Calculated properties

orthorhombic Zr3NbO8 (space group Pmm2, no. 25)
functional: GGA-PBEsol
theoretical band gap: 0.00 eV

cubic Pb2SnTiO6 (space group Fm-3m, no. 225), (001)-plane biaxial strain: +2.25%, cell clamped out of plane
functional: r2SCAN meta-GGA
theoretical band gap: 2.80 eV